Q: What does DFT (PBE) give for rhombohedral ordered Cs0.5Na0.5F (R-3m, rhombohedral)?
A: The static dielectric constant is 11.

Task: estimate the DFT (PBEsol) result for trigonal LiSbS2 (P-3m1, trigonal) (remark: doubtful).
Answer: static dielectric constant 63

Q: What does DFT (PBE) give for Tl2As2TiS6 (P-3) (remark: doubtful)?
A: The static dielectric constant is 31.

Task: estimate the DFT (PBEsol) result for ScGaN2 (P3m1) (on the lattice of ScAlN2).
Answer: static dielectric constant 12

Q: What does DFT (PBEsol) give for orthorhombic ordered Sn0.5Si0.5O2 (Cmmm, orthorhombic) (uniaxially strained by +1.6% along [100], zero transverse strain)?
A: The static dielectric constant is 13.

Task: estimate the DFT (PBEsol) result for tetragonal zirconium dioxide (P42/nmc, tetragonal) (-1% (001) biaxial strain).
Answer: static dielectric constant 41
Experiment gives unstrained ZrO2 (tetragonal, P42/nmc) a static permittivity of 26 (ceramic, 298 K, at 100 kHz).

Q: What does r2SCAN meta-GGA give for orthorhombic ordered Hf0.5Ti0.5O2 (Pmc21, orthorhombic) (remark: doubtful: two programs disagree under PBEsol)?
A: The static dielectric constant is 16.
Experimentally, Hf0.5Ti0.5O2 (Pbcn) has a static permittivity of 33.3 (ceramic, quenched (high) form).

Q: What does DFT (PBE) give for tetragonal GaAl2As3 (I-4m2, tetragonal) (remark: doubtful)?
A: The static dielectric constant is 13.

Task: estimate the DFT (PBEsol) result for trigonal ordered Mg0.5Zn0.5O (P3m1, trigonal).
Answer: static dielectric constant 8

Task: estimate the DFT (PBEsol) result for trigonal GaAlInN3 (P3m1, trigonal).
Answer: static dielectric constant 37

Q: What does DFT (PBEsol) give for rhombohedral CdBe4S3Se2 (R3m, rhombohedral)?
A: The static dielectric constant is 8.

Q: What does DFT (PBEsol) give for 2H-SiC (P63mc) (started as wurtzite)?
A: The static dielectric constant is 11.
As measured, SiC (phase not stated) has a static permittivity of 9.5.

Q: What does DFT (PBE) give for cubic LaAlO3 (Pm-3m)?
A: The static dielectric constant is 41.
As measured, LaAlO3 (phase not stated) has a static permittivity of 24.1 (at 145 GHz, K11 ≈ K33).

Q: What does DFT (PBE) give for antifluorite sodium telluride?
A: The static dielectric constant is 8.

Q: What does PBE+D3(BJ) give for GeS2 (P42/nmc) (-4.5% biaxial strain in the (001) plane)?
A: The static dielectric constant is 9.

Task: estimate the r2SCAN meta-GGA result for cubic cesium hexabromoplatinate (Fm-3m, cubic) (in the Cs2PtCl6 lattice).
Answer: static dielectric constant 6

Task: estimate the r2SCAN meta-GGA result for tetragonal ordered Zr0.5Ti0.5CoSb (P-4m2, tetragonal) (remark: doubtful).
Answer: static dielectric constant 29

Task: estimate the DFT-LDA result for RbF (Fm-3m) (-1% uniaxial strain along [110]).
Answer: static dielectric constant 6
In the lab, unstrained RbF (NaCl structure, Fm-3m) shows a static permittivity of 6.5 (300 K).

Q: What does DFT (PBEsol) give for rhombohedral ordered YAl0.5In0.5N2 (R3m, rhombohedral) (remark: doubtful)?
A: The static dielectric constant is 52.

Q: What does DFT (PBEsol) give for cubic calcium fluoride (+2.25% [001]/[110] shear strain)?
A: The static dielectric constant is 8.
In the lab, unstrained CaF2 (Fm-3m) shows a static permittivity of 6.76 (at 0.1 MHz).

Q: What does DFT (PBEsol) give for hexagonal lanthanum lutetium oxide (P63/mmc, hexagonal)?
A: The static dielectric constant is 19.
In the lab, LaLuO3 (perovskite, Pnma) shows a static permittivity of 22 (single crystal).

Q: What does DFT (PBEsol) give for MgZn2O3 (Imm2) (+2.4% uniaxial strain along [001], other dimensions held)?
A: The static dielectric constant is 9.

Q: What does DFT (PBEsol) give for AlGaN2 (P4/mmm) (+0.5% uniaxial strain along [110])?
A: The static dielectric constant is 31.

Task: estimate the DFT-LDA result for sodium chloride.
Answer: static dielectric constant 5
Measurements on NaCl (Fm-3m) find a static permittivity of 5.9 (halite, at 1 MHz).